{"compound": "IrB2", "space_group": "Pmmn, no. 59", "method": "r²SCAN", "D(E) averaged from about 0.2 eV below to about 0.2 eV above EF [states/eV per atom]": 0.255, "polarization-averaged intraband plasma energy [eV]": 5.526, "bulk resistivity × MFP, directional mean [10⁻¹⁶ Ω m²]": 11.20}
{"compound": "LaGaOSeS", "space_group": "P21/m", "method": "MACE-MPA-0 (machine-learned potential)", "bulk modulus K [GPa]": 71}
{"compound": "GaAlTa6", "space_group": "Pm-3, no. 200", "method": "BEEF-vdW", "formation energy per atom [eV atom⁻¹]": -0.1}
{"compound": "Al2STe2", "space_group": "Imm2, no. 44", "method": "r²SCAN", "atomic volume [A^3/atom]": 30}
{"compound": "IrRh3", "space_group": "Cmmm", "method": "r²SCAN", "D(E) averaged from about 0.2 eV below to about 0.2 eV above EF [states/eV per atom]": 1.197, "Fermi-surface average of vF [10⁵ m/s]": 5.368, "polarization-averaged intraband plasma energy [eV]": 9.629, "bulk resistivity × MFP, directional mean [10⁻¹⁶ Ω m²]": 3.611}
{"compound": "CuBa4LiC2O10", "space_group": "I-42m, no. 121", "system": "-0.75% uniaxial strain along [100]", "method": "M06-2X", "computed band gap [eV]": 6.2}
{"compound": "Zr4Ti2N3", "space_group": "Cm, no. 8", "method": "PBEsol", "elastic-constant Debye temperature TD [K]": 505.7}
{"compound": "MgY2Se4", "space_group": "R-3m", "method": "r²SCAN+D3(BJ)", "lowest ω_opt(Γ) (< 0 if imaginary) [cm⁻¹]": 19.58}